monoclinic Zn3CdS2Se2 (0 1 0) surface (space group #8), 4.0 Å thick layer / SOGGA / E_vac − E_CBM: 3.4 eV
trigonal CaSr2O3 (10-10) surface (space group #164), 9.2 Å thick layer / DFT-r2SCAN / E_vac − E_CBM: 1.8 eV
monoclinic TlGeF2Br (space group #11), ultrathin sheet, layer count 1 / TM (remark: doubtful: the cell may not be fully relaxed) / E_vac − E_CBM: 2.8 eV
monoclinic ZnHg2Te3 (0 1 0) surface (space group #9), 13.5 Å thick layer / DFT-r2SCAN / E_vac − E_CBM: 4.2 eV
Sn2S3, sheet / DFT-PBEsol / E_vac − E_CBM: 4.7 eV
Ca3InN3 (space group Cmcm), (001) surface, 5.0 Å film / vdW-DF-C09 / E_vac − E_CBM: 2.6 eV
tetragonal ZrMgN2 (1 0 1) surface (space group #141), 16.0 Å thick layer / DFT-HSE06 / E_vac − E_CBM: 2.7 eV
tetragonal tin monosulfide (0 0 1) surface (space group #129), 23.0 Å thick layer / optB86b-vdW / E_vac − E_CBM: 3.7 eV [experiment: SnS (Pnma): electron affinity = 3.65 eV (single crystal, 300 K, XPS and IPES)]
Al2Se3 (space group Imm2), (110) surface, 10.9 Å film / TASK / E_vac − E_CBM: 3.4 eV
tetragonal AlGa4P4As (1 0 0) surface (space group #119), 3.9 Å thick layer / DFT-r2SCAN / E_vac − E_CBM: 3.4 eV
tetragonal Al2BaTe4 (1 0 1) surface (space group #125), 13.1 Å thick layer / DFT-HSE06 / E_vac − E_CBM: 3.4 eV
RhBr3, sheet / DFT-PBEsol / E_vac − E_CBM: 4.5 eV